Compound	Symmetry	Case	Functional	Remark	Result
LiSiAsTe	Pca21	-	DFT-HSE06	-	calculated least direct gap 2.31 eV; calculated band gap with spin-orbit coupling 1.81 eV
Ti2P3	P63/mmc	(0001) surface	DFT-r2SCAN	-	work function 5.81 eV
Nb2Fe9Ni3P7	P-6	-	DFT-r2SCAN	the magnetic order is undecided	net moment 0.34 μB per atom
Sc2ZrSiO4(AsO4)2	Imma	-	DFT-r2SCAN	-	net moment 0.00 μB per atom